Computed values

Q: What does LDA on r²SCAN+rVV10 geometries give for a Pca2_1 ZrO₂(001) ferroelectric capacitor with Si-terminated WSi₂(001) electrodes under short-circuit boundary conditions (8 cation planes thick, tetragonal WSi2 strained to fit the film, abrupt single-domain model, polarization counted from cubic fluorite, polarized from bottom to top, with one O moved from the film's outermost layer into the electrode at the top interface, one per 53 Å², neutral cell) (remark: the same calculation in r2SCAN+rVV10 missed its lab check)?
A: The O transfer energy from the film into the electrode is 3.51 eV.

Task: estimate the PBEsol with a finer k-mesh on r²SCAN+rVV10 geometries result for a shorted capacitor of polar (Pca21) Hf0.5Zr0.5O2 (001) between Ti-ended TiC(111) electrodes (8 cation planes thick, ordered alloy, rock-salt TiC strained to fit the film, abrupt single-domain model, polarization counted from cubic fluorite, polarized from bottom to top, with one O moved from the film's outermost layer into the electrode at the top interface, one per 79 Å², neutral cell) (remark: the same calculation in r2SCAN+rVV10 missed its lab check; an electrode reconstructed; the defect may be spread over several sites; the film became distorted at an interface).
Answer: O transfer energy from the film into the electrode 0.39 eV

Task: estimate the PBEsol with a finer k-mesh on r²SCAN+rVV10 geometries result for an IrAl(110)/Pca2_1-HfO₂(001)/IrAl(110) heterostructure under short-circuit boundary conditions (8 cation planes thick, CsCl-type IrAl strained to fit the film, abrupt single-domain model, polarization counted from cubic fluorite, polarized from bottom to top, with one O moved from the film's outermost layer into the electrode at the top interface, one per 79 Å², neutral cell) (remark: the same calculation in r2SCAN+rVV10 missed its lab check).
Answer: O transfer energy from the film into the electrode 3.62 eV

Task: estimate the r²SCAN+rVV10 result for a ferroelectric o-phase (Pca21) ZrO₂ (001) layer between two grounded Mo (110) contacts (8 cation planes thick, bcc Mo strained to fit the film, abrupt single-domain model, polarization counted from cubic fluorite, polarized from bottom to top, with one O moved from the film's outermost layer into the electrode at the bottom interface, one per 80 Å², neutral cell) (remark: this method missed its lab check).
Answer: O transfer energy from the film into the electrode 2.94 eV

Q: What does r²SCAN+rVV10 give for a ferroelectric o-phase (Pca21) Hf₀.₅Zr₀.₅O₂ (001) layer between two grounded Zr (0001) contacts (8 cation planes thick, ordered alloy, hcp Zr strained to fit the film, abrupt single-domain model, polarization counted from cubic fluorite, polarized from bottom to top, with one O moved from the film's outermost layer into the electrode at the top interface, one per 79 Å², neutral cell) (remark: this method missed its lab check; the electrode is strained by up to 6.6%; an electrode reconstructed)?
A: The O transfer energy from the film into the electrode is -0.23 eV.